DFT results

amorphous InGaZnO4 of low density (5.53 g/cm³), O atom (bonded to 1 Ga and 2 Zn; to 1 Ga and 3 Zn without the defect; 2.96 Å from the defect) at interstitial H (charge -1; as a hydroxyl; nearest metals Ga at 2.3 Å, Zn at 2.4 Å, Zn at 2.7 Å, Ga at 2.8 Å and In at 2.9 Å) by LAK on r²SCAN geometries (remark: such values missed their lab check; a learned potential made the glass; metals trap two of the electrons, and in HSE06 such forms are almost never as stable as charge +1) => electric quadrupole coupling constant C_Q of the O-17 nucleus 4.26 MHz
amorphous 1:3:2 indium-gallium-zinc oxide, O atom (bonded to 1 In and 2 Ga; 3.71 Å from the defect) at interstitial H (charge -1; as H on metal; nearest metals Zn at 1.6 Å, Ga at 2.2 Å, Zn at 2.7 Å, Ga at 2.9 Å and In at 3.0 Å) by r2SCAN meta-GGA (remark: such values missed their lab check; a learned potential made the glass; usually not the lowest form at this charge) => electric quadrupole coupling constant C_Q of the O-17 nucleus 5.74 MHz, η$_Q$ 0.44
amorphous 3:1:2 indium-gallium-zinc oxide, O atom (bonded to 2 In and 1 Ga at 1.84 to 2.18 Å), sample 2, generated by quenching, no defect introduced by HSE06 on r²SCAN geometries (remark: such values missed their lab check; a learned potential made the glass) => electric quadrupole coupling constant C_Q of the O-17 nucleus 4.71 MHz
amorphous 2:2:1 indium-gallium-zinc oxide, O atom (bonded to 4 In at 2.07 to 2.32 Å), sample 7, generated by quenching, no defect introduced by LAK on r²SCAN geometries (remark: such values missed their lab check; a learned potential made the glass) => electric quadrupole coupling constant C_Q of the O-17 nucleus 1.21 MHz
amorphous 2:1:1 indium-gallium-zinc oxide, O atom (bonded to 1 In, 1 Ga and 1 Zn; 3.77 Å from the defect) at interstitial H (charge +1; as a hydroxyl; nearest metals Zn at 2.6 Å, In at 2.6 Å, In at 2.6 Å, Zn at 3.0 Å and Ga at 3.0 Å) by HSE06 on r²SCAN geometries (remark: such values missed their lab check; a learned potential made the glass) => electric quadrupole coupling constant C_Q of the O-17 nucleus 5.30 MHz
amorphous In-Zn oxide (In:Zn = 2:1), O atom (bonded to 4 In; 2.63 Å from the defect) at an O vacancy (charge +2; the missing O was bonded to 3 In; nearest metals In at 2.2 Å, In at 2.2 Å, In at 2.8 Å, In at 3.3 Å and In at 3.6 Å) by HSE06 on r²SCAN geometries (remark: such values missed their lab check; a learned potential made the glass; includes a lasting rearrangement of the glass; the sign means little, as η is near 1) => electric quadrupole coupling constant C_Q of the O-17 nucleus 1.63 MHz
amorphous 1:4:1 indium-gallium-zinc oxide, O atom (bonded to 2 In and 2 Ga at 1.89 to 2.21 Å), sample 2, generated by quenching, no defect introduced by HSE06 on r²SCAN geometries (remark: such values missed their lab check; a learned potential made the glass) => electric quadrupole coupling constant C_Q of the O-17 nucleus 2.19 MHz
amorphous 10:1:1 indium-gallium-zinc oxide, O atom (bonded to 4 In at 2.11 to 2.21 Å), sample 4, generated by quenching, no defect introduced by LAK on r²SCAN geometries (remark: such values missed their lab check; a learned potential made the glass) => electric quadrupole coupling constant C_Q of the O-17 nucleus 1.73 MHz
amorphous In-Zn mixed oxide with a molar In-to-Zn ratio of 1:2, O atom (bonded to 1 In and 3 Zn at 1.98 to 2.15 Å), sample 2, generated by quenching, no defect introduced by r2SCAN meta-GGA (remark: such values missed their lab check; a learned potential made the glass) => electric quadrupole coupling constant C_Q of the O-17 nucleus 3.10 MHz, η$_Q$ 0.36
amorphous 3:1:1 indium-gallium-zinc oxide, O atom (bonded to 3 In; 3.20 Å from the defect) at interstitial H (charge -1; as a hydroxyl; nearest metals Ga at 2.3 Å, In at 2.5 Å, In at 2.5 Å, In at 2.8 Å and Ga at 2.9 Å) by LAK on r²SCAN geometries (remark: such values missed their lab check; a learned potential made the glass; it may ionize in a larger cell; metals trap two of the electrons, and in HSE06 such forms are almost never as stable as charge +1; includes a lasting rearrangement of the glass) => electric quadrupole coupling constant C_Q of the O-17 nucleus 4.98 MHz
amorphous In-Ga-Zn oxide (In:Ga:Zn = 4:1:1), O atom (bonded to 2 In and 2 Zn; 2.97 Å from the defect) at an O vacancy (charge +2; the missing O was bonded to 3 In and 1 Ga; nearest metals Ga at 2.1 Å, In at 2.5 Å, In at 2.5 Å, In at 2.6 Å and Zn at 2.8 Å) by r2SCAN meta-GGA (remark: such values missed their lab check; a learned potential made the glass; the sign means little, as η is near 1) => electric quadrupole coupling constant C_Q of the O-17 nucleus 1.46 MHz, η$_Q$ 0.94
amorphous 1:2:1 indium-gallium-zinc oxide, O atom (bonded to 2 In and 1 Ga; 2.96 Å from the defect) at an O vacancy holding one H (charge -1; as H on metal; the missing O was bonded to 1 In, 2 Ga and 1 Zn; nearest metals Ga at 1.8 Å, In at 2.0 Å, In at 2.2 Å, Zn at 2.5 Å and In at 3.2 Å) by r2SCAN meta-GGA (remark: such values missed their lab check; a learned potential made the glass; the structure isn't a minimum in HSE06; metals trap two of the electrons, and in HSE06 such forms are almost never as stable as charge +1) => electric quadrupole coupling constant C_Q of the O-17 nucleus 3.66 MHz, η$_Q$ 0.65